DFT results

- m-HfO₂ (-101) slab in vacuum (P21/c, 8 cation layers), NH₃ coverage of 3 per 35 Å² on each side: PBEsol on r2SCAN+rVV10 geometries (remark: not checked against measurements) surface energy (mean of both faces, relative to the crystal and free NH3 at 0 K) 0.22 J/m², E_rel w.r.t. monoclinic P21/c bulk and NH₃(g) at 0 K 58.8 meV per cation, reaction energy per NH₃ taken up by the bare film (negative if exothermic) -0.923 eV